Task: estimate the DFT (PBEsol) result for the (010) surface of Ga5AlP6 (Cm) (17.3 Å film).
Answer: E$_{surf}$ 0.9 J/m2

Task: estimate the DFT-LDA result for the AlGaInSb$_3$ (010) surface (Imm2) (thickness t = 8.9 Å) (remark: doubtful: it includes the strain energy of another functional's geometry).
Answer: E$_{surf}$ 0.6 J/m2

Task: estimate the DFT (PBEsol) result for the Cu$_2$NbTi (100) surface (P2/m) (thickness t = 14.4 Å).
Answer: E$_{surf}$ 2.4 J/m2

Q: What does rSCAN give for the HfO$_2$ (100) surface (P4$_2$/nmc) (thickness t = 5.3 Å) (remark: doubtful: it includes the strain energy of another functional's geometry)?
A: The E$_{surf}$ is 2.0 J/m2.

Q: What does SevenNet-0 (machine-learned potential) give for the c-BN (110) surface (thickness t = 7.7 Å)?
A: The E$_{surf}$ is 2.6 J/m2.

Task: estimate the DFT (PBEsol) result for the NbHf$_4$C$_3$N$_2$ (010) surface (Imm2) (thickness t = 9.0 Å).
Answer: E$_{surf}$ 1.8 J/m2

Task: estimate the DFT (PBE) result for the (010) surface of GeSiN2O (Cc) (5.7 Å film).
Answer: E$_{surf}$ 1.7 J/m2

Task: estimate the MACE-MPA-0 (machine-learned potential) result for the (110) surface of Na2LiGaAs2 (Cmce) (13.9 Å film).
Answer: E$_{surf}$ 0.5 J/m2

Task: estimate the r2SCAN meta-GGA result for the InScO$_3$ (0001) surface (R$\bar{3}$) (thickness t = 14.2 Å).
Answer: E$_{surf}$ 1.4 J/m2

Task: estimate the DFT (PBEsol) result for the marcasite-type CuSe$_2$ (100) surface (thickness t = 12.5 Å).
Answer: E$_{surf}$ 0.5 J/m2

Q: What does PET-OMAD-S (machine-learned potential) give for the t-ZrO$_2$ (100) surface (thickness t = 3.6 Å)?
A: The E$_{surf}$ is 1.0 J/m2.
When ZrO2 (tetragonal, P42/nmc) is measured, the mean surface energy is 0.9 J/m² (powder, nanostructure, surface enthalpy, nanocrystalline, area from XRD crystallite size, oxide melt solution calorimetry).

Q: What does MACE-MPA-0 (machine-learned potential) give for the (001) surface of C11b NbSi2 (I4/mmm) (16.4 Å film)?
A: The E$_{surf}$ is 1.9 J/m2.

Task: estimate the DFT (PBE) result for the Cd$_3$SeTe$_2$ (010) surface (Imm2) (thickness t = 13.8 Å).
Answer: E$_{surf}$ 0.2 J/m2

Q: What does DFT (PBEsol) give for the PbBaS$_2$ (11$\bar{2}$0) surface (R$\bar{3}$m) (thickness t = 8.7 Å)?
A: The E$_{surf}$ is 0.4 J/m2.

Q: What does PBE+D4 give for the (11-20) surface of Al2GaNP2 (P3m1) (3.6 Å film) (remark: doubtful: it includes the strain energy of another functional's geometry)?
A: The E$_{surf}$ is 0.7 J/m2.

Task: estimate the DFT (PBE) result for the NiCoFe$_2$B$_2$ (110) surface (Fmm2) (thickness t = 3.6 Å).
Answer: E$_{surf}$ 2.3 J/m2